With BLYP, we obtain for rhombohedral ordered Sc2AgIn0.5Al0.5 [#166] a calculated band gap E_g of 0.00 eV. Calculations on tetragonal MnRb2Br4 [#139] with TASK (remark: not the ground state) yield a max. atomic spin moment m_s of 4.559 μ_B. With r²SCAN, we obtain for tetragonal Nb5BaO8 [#83] ((001) in-plane biaxial strain of +1.5%) a length of lattice vector a of 6.722 Å, a c-axis length of 4.102 Å, a volumetric mass density of 6.539 g/cc, a nearest-neighbor distance averaged over all atoms of 2.138 Å, a minimum first-shell distance around O of 2.054 Å and a maximum distance from O to its first-shell neighbors of 2.200 Å. With rSCAN, we obtain for cubic ScRb3F6 [#225] a volume per atom of 19.6 A^3/atom.